[r²SCAN ΔSCF on r²SCAN+rVV10 geometries] amorphous SiO2 with 4.1 Si-CH3 per nm², C atom (in C4H8O; bonded to 3 H and C) of reacted butanal (turned into C5H11O (with CH3 from the slab, on Si)), coverage 0.69 per nm² (remark: not checked against measurements; one small patch, and a learned potential made the glass; other products may be lower): core-level C 1s binding-energy shift (relative to C bonded to 3 H and C in gaseous butanal) = -1.06 eV, initial-state part of the C 1s shift (relative to C bonded to 3 H and C in gaseous butanal) = -0.46 eV, final-state (screening) part of the C 1s shift (relative to C bonded to 3 H and C in gaseous butanal) = -0.60 eV